DFT results

Compound & Space group & System & Functional & Result & measured \\
\hline
orthorhombic La$_3$Nb$_2$Ge$_2$ & Cmmm, no. 65 & - & r2SCAN & theoretical density 6.76 g/cc; energy above the convex hull of competing phases 107 meV per atom; crystal binding energy relative to isolated atoms 5.18 eV per atom; density of states at the Fermi energy 0.81 per eV per atom & - \\
triclinic CoPd$_2$ZrO$_6$ & P-1, no. 2 & - & r2SCAN+U & theoretical density 6.93 g/cc; energy above the convex hull of competing phases 101 meV per atom & - \\
MnGaSi & P4/nmm & - & r2SCAN & theoretical density 6.02 g/cc; energy above the convex hull of competing phases 55 meV per atom; crystal binding energy relative to isolated atoms 3.75 eV per atom; density of states at the Fermi energy 0.31 per eV per atom & - \\
tetragonal BaRhCuGe$_2$ & I-4m2, no. 119 & - & r2SCAN+rVV10 & theoretical density 7.09 g/cc; energy above the convex hull of competing phases 101 meV per atom; crystal binding energy relative to isolated atoms 4.57 eV per atom; density of states at the Fermi energy 0.62 per eV per atom & - \\
monoclinic LiY$_2$TaS$_6$ & P2$_1$/c, no. 14 & treated as non-magnetic & r2SCAN+rVV10 & theoretical density 4.78 g/cc; crystal binding energy relative to isolated atoms 5.54 eV per atom & - \\
monoclinic Ni$_2$MoS$_5$ & C2/m, no. 12 & - & r2SCAN+rVV10 & theoretical density 4.78 g/cc; energy above the convex hull of competing phases 152 meV per atom; crystal binding energy relative to isolated atoms 4.43 eV per atom; density of states at the Fermi energy 0.35 per eV per atom & - \\
monoclinic CaAlO$_2$ & P2$_1$/c, no. 14 & - & r2SCAN & theoretical density 2.65 g/cc; energy above the convex hull of competing phases 113 meV per atom; crystal binding energy relative to isolated atoms 5.75 eV per atom & - \\
BiMnRhSe4 & P2/c & - & r2SCAN+rVV10 & theoretical density 7.20 g/cc; energy above the convex hull of competing phases 169 meV per atom; crystal binding energy relative to isolated atoms 3.68 eV per atom; density of states at the Fermi energy 0.12 per eV per atom & - \\
triclinic BAsF$_6$ & P-1, no. 2 & - & r2SCAN+rVV10 & theoretical density 3.20 g/cc; energy above the convex hull of competing phases 17 meV per atom; crystal binding energy relative to isolated atoms 4.47 eV per atom & - \\
triclinic MgAl$_2$B$_{28}$ & P1, no. 1 & - & r2SCAN & theoretical density 2.61 g/cc; energy above the convex hull of competing phases -44 meV per atom; crystal binding energy relative to isolated atoms 5.99 eV per atom & Mg0.5AlB14 (alloy, MgAlB14 type, orthorhombic, Imma): density = 2.6 g/cm³ \\
trigonal Sc$_3$GaN$_4$ & P3m1, no. 156 & - & r2SCAN & theoretical density 4.74 g/cc; energy above the convex hull of competing phases 33 meV per atom; crystal binding energy relative to isolated atoms 6.02 eV per atom; density of states at the Fermi energy 0.07 per eV per atom & - \\
monoclinic Ti$_2$MoAs$_5$ & C2/m, no. 12 & - & r2SCAN+rVV10 & theoretical density 6.94 g/cc; energy above the convex hull of competing phases 31 meV per atom; crystal binding energy relative to isolated atoms 4.53 eV per atom; density of states at the Fermi energy 0.22 per eV per atom & - \\
TiPt3 & P63/mmc & - & r2SCAN & theoretical density 17.44 g/cc; crystal binding energy relative to isolated atoms 6.34 eV per atom; density of states at the Fermi energy 0.236 per eV per atom & - \\
orthorhombic Nb$_2$Fe & Cmmm, no. 65 & - & r2SCAN & theoretical density 8.37 g/cc; energy above the convex hull of competing phases 42 meV per atom; crystal binding energy relative to isolated atoms 5.82 eV per atom; density of states at the Fermi energy 1.03 per eV per atom & - \\
monoclinic VWSn$_2$ & P2/c, no. 13 & - & r2SCAN & theoretical density 8.50 g/cc; energy above the convex hull of competing phases 67 meV per atom; crystal binding energy relative to isolated atoms 4.80 eV per atom; density of states at the Fermi energy 0.32 per eV per atom & - \\
monoclinic MnGeSi$_2$N$_5$ & P2$_1$/m, no. 11 & - & r2SCAN & theoretical density 4.18 g/cc; energy above the convex hull of competing phases 43 meV per atom; crystal binding energy relative to isolated atoms 5.29 eV per atom & - \\
triclinic CsBaSi$_2$NH$_6$F$_{22}$ & P1, no. 1 & - & r2SCAN & theoretical density 2.78 g/cc; energy above the convex hull of competing phases 15 meV per atom; crystal binding energy relative to isolated atoms 3.85 eV per atom & - \\
half-Heusler CaAuBi & - & - & r2SCAN+rVV10 & theoretical density 9.15 g/cc; energy above the convex hull of competing phases -94 meV per atom; crystal binding energy relative to isolated atoms 3.65 eV per atom; density of states at the Fermi energy 0.09 per eV per atom & - \\
hexagonal W$_2$MoN$_6$ & P-62m, no. 189 & - & r2SCAN & theoretical density 10.64 g/cc; energy above the convex hull of competing phases 84 meV per atom; crystal binding energy relative to isolated atoms 5.97 eV per atom & - \\
orthorhombic MgAlPO & Imm2, no. 44 & - & r2SCAN+rVV10 & theoretical density 2.64 g/cc; energy above the convex hull of competing phases 132 meV per atom; crystal binding energy relative to isolated atoms 4.74 eV per atom & - \\
tetragonal NiPd$_5$P & P4/mmm, no. 123 & - & r2SCAN & theoretical density 10.12 g/cc; energy above the convex hull of competing phases 44 meV per atom; crystal binding energy relative to isolated atoms 4.35 eV per atom; density of states at the Fermi energy 0.37 per eV per atom & - \\
monoclinic AgRuS$_3$ & P2$_1$, no. 4 & - & r2SCAN+rVV10 & theoretical density 6.07 g/cc; energy above the convex hull of competing phases 44 meV per atom; crystal binding energy relative to isolated atoms 4.26 eV per atom; density of states at the Fermi energy 0.11 per eV per atom & - \\
trigonal B$_2$PS & P-3m1, no. 164 & - & r2SCAN+rVV10 & theoretical density 2.75 g/cc; energy above the convex hull of competing phases 73 meV per atom; crystal binding energy relative to isolated atoms 5.23 eV per atom & - \\
monoclinic AgSiTe$_2$ & P2$_1$/c, no. 14 & treated as non-magnetic & r2SCAN+rVV10 & theoretical density 5.49 g/cc; crystal binding energy relative to isolated atoms 3.33 eV per atom & - \\
rhombohedral ScTiO$_3$ & R-3, no. 148 & - & r2SCAN & theoretical density 4.22 g/cc; energy above the convex hull of competing phases 57 meV per atom; crystal binding energy relative to isolated atoms 6.90 eV per atom & - \\
monoclinic CuAuSe & C2/c, no. 15 & - & r2SCAN+rVV10 & theoretical density 9.59 g/cc; energy above the convex hull of competing phases 20 meV per atom; crystal binding energy relative to isolated atoms 3.66 eV per atom & - \\
tetragonal MgIn$_2$Ga & I4/mcm, no. 140 & - & r2SCAN & theoretical density 5.90 g/cc; crystal binding energy relative to isolated atoms 2.39 eV per atom; density of states at the Fermi energy 0.401 per eV per atom & - \\
triclinic Ge$_3$MoO$_6$ & P-1, no. 2 & - & r2SCAN+U & theoretical density 4.48 g/cc; energy above the convex hull of competing phases 70 meV per atom & - \\
BiRuO3(OH)2 & Cc & - & r2SCAN & theoretical density 6.70 g/cc; crystal binding energy relative to isolated atoms 4.14 eV per atom & - \\
NiMn2O4 & P2/m & - & r2SCAN+U & theoretical density 5.06 g/cc; energy above the convex hull of competing phases 72 meV per atom & - \\
tetragonal Ba$_3$Nb$_2$O$_7$ & I4/mmm, no. 139 & - & r2SCAN & theoretical density 6.50 g/cc; crystal binding energy relative to isolated atoms 6.31 eV per atom; density of states at the Fermi energy 0.23 per eV per atom & - \\
CoPd2Se2 & Ibam & - & r2SCAN & theoretical density 8.91 g/cc; energy above the convex hull of competing phases 62 meV per atom; crystal binding energy relative to isolated atoms 3.85 eV per atom; density of states at the Fermi energy 0.48 per eV per atom & - \\